DFT results

r2SCAN run on Ag5Ga3 (C2/m) finished: computed bandgap = 0.00 eV
HSE06 run on VNi (No. 123) finished: computed bandgap = 0.00 eV
LDA run on Mg2PbZnS4 (No. 156), on the lattice of Mg2HgZnS4 finished: computed bandgap = 1.34 eV
PBEsol+DMFT run on Sc8Mn3SnN2 (No. 38) finished: computed bandgap = 0.00 eV
LDA run on NbMnNiAl (F-43m), on the lattice of NbMnIrAl finished: computed bandgap = 0.00 eV
SCAN0 run on SrNiO3 (P63mc) finished: computed bandgap = 4.09 eV
r²SCAN+rVV10 run on SiSb4Se7 (No. 164) finished: computed bandgap = 0.18 eV
HSE06 run on ordered Ga2S2Se0.5Te0.5 (No. 12), at 3 GPa finished: computed bandgap = 0.00 eV